Calculated properties

coesite (SiO2)
functional: Boltzmann equation in r²SCAN
share of the lattice thermal conductivity that is tunnelling between modes in r2SCAN at 300 K: 6.70 %
ratio of the best direction's lattice thermal conductivity to the worst's at 300 K by the Boltzmann equation in r2SCAN: 1.67
lattice thermal conductivity in its worst direction at 300 K by the Boltzmann equation in r2SCAN: 6.96 W/(m K)
mean width of the phonons, as a share of their frequency, in r2SCAN at 300 K: 1.2 %
mean lattice thermal conductivity at 300 K by the Boltzmann equation in r2SCAN: 9.04 W/(m K)
experimental value: SiO2 (amorphous, fused quartz): thermal conductivity 1.38 W/(m K) (300 K)

Zr5N2 (C2/m, No. 12)
functional: phonons alone in r²SCAN, at 300 K
mean free path of electrons at 300 K in r2SCAN: 1.5 nm

chalcopyrite SnMgAs2
functional: Boltzmann equation in r²SCAN+rVV10
share of the lattice thermal conductivity that is tunnelling between modes at 300 K by the Boltzmann equation in r2SCAN: 0.94 %
ratio of the best direction's lattice thermal conductivity to the worst's at 300 K by the Boltzmann equation in r2SCAN: 1.04
lattice thermal conductivity in its worst direction at 300 K by the Boltzmann equation in r2SCAN: 12.88 W/(m K)
mean width of the phonons, as a share of their frequency, at 300 K by the Boltzmann equation in r2SCAN: 0.76 %
mean lattice thermal conductivity at 300 K by the Boltzmann equation in r2SCAN: 13.06 W/(m K)
mean lattice thermal conductivity in r2SCAN with dispersion forces at 300 K in grains of 20 nm: 2.4 W/(m K)

MgFeCo (Imma), (211) surface
functional: r²SCAN
work function: 3.99 eV

stannite ZnAg2SiS4
functional: r²SCAN
volume: 20.8 Å³/atom

CdNa2GeO4 (I-4, No. 82)
functional: r²SCAN
static dielectric constant: 6.5

ordered MgSnAs1.5P0.5 (C2, No. 5), temperature: 900, bands: hse06, carriers: electrons, doping: 19
functional: AMSET without the carriers' screening of phonons (r²SCAN's bands fitted to HSE06's, with spin-orbit coupling)
share of polar phonons in the pure crystal's scattering of electrons at 900 K: 93 %
rate at which polar phonons scatter electrons in the pure crystal at 900 K: 41.2 per ps
conductivity with 10¹⁹ electrons per cm³ at 900 K by AMSET: 253 S/cm
Seebeck coefficient with 10¹⁹ electrons per cm³ at 900 K by AMSET: -190 μV/K

(111) Fe2BeO4 surface (Pnma, No. 62)
functional: r²SCAN+U
remark: may be polar
surface energy: 1.54 J/m2

MgAg3Sn (Cmcm)
functional: Meep, on r²SCAN+rVV10
wire-grid extinction ratio at 193 nm: 6.3 dB
wire-grid transmittance at 193 nm: 20 %

W3Si4 (I4/mmm, No. 139)
functional: the Boltzmann equation for a metal (r²SCAN, scaled by Ziman's formula, with PBEsol's spin-orbit correction)
phonon-limited resistivity at 77 K by Ziman's formula in r2SCAN, with any correction for spin-orbit coupling: 2.58 μΩ cm

BiCa2H (P4/nmm, No. 129)
functional: HSE06
calculated least direct gap: 1.77 eV
density: 5.05 g/cm³
energy above competing phases: -11 meV/atom

(210) ordered AgBSe0.5S1.5 surface (C2, No. 5)
functional: r²SCAN
surface energy: 0.32 J/m2